Simulation summary

formula, functional, remark, result
Pnnm RuP2(101) on Fd-3m Ge(100), r2SCAN+rVV10, -, work of separation 1.99 J/m²; shortest distance across 2.51 Å; interface dipole 0.209 eV
tetragonal CsAuCl3(112)/cubic BaSnO3(110) junction, r2SCAN+rVV10, -, work of separation 0.726 J/m²; shortest distance across 2.02 Å; interface dipole 0.136 eV
Ir(111) in contact with ThO2(110) (fluorite structure), r2SCAN+rVV10, this method failed a lab check: a work of adhesion's change between two substrates, work of separation 1.18 J/m²; work of adhesion (at most twice the metal's surface energy) 1.18 J/m²; contact angle 127 degrees
3C-Ag(100)/orthorhombic SiS2(010) junction, r2SCAN+rVV10, this method failed a lab check: work of separation, work of separation 0.378 J/m²
orthorhombic perovskite SrNbO3(010)/monoclinic CuAl(001) junction, r2SCAN+rVV10, -, work of separation 2.22 J/m²; shortest distance across 1.91 Å; contact potential -2.00 eV
I4/mcm W5Si3(100) on P41212 Ti5Si4(001), r2SCAN+rVV10, -, work of separation 3.48 J/m²; shortest distance across 2.39 Å; contact potential 0.902 eV
cubic BeSe(110)/rhombohedral Bi2Se3(0001) junction, r2SCAN+rVV10, -, work of separation 0.234 J/m²; shortest distance across 3.57 Å; interface dipole -0.0109 eV
"trigonal TiS2(0001)/α-B6O(0001) junction, lattice match 2", r2SCAN+rVV10, -, work of separation 1.52 J/m²; shortest distance across 1.86 Å; interface dipole 1.31 eV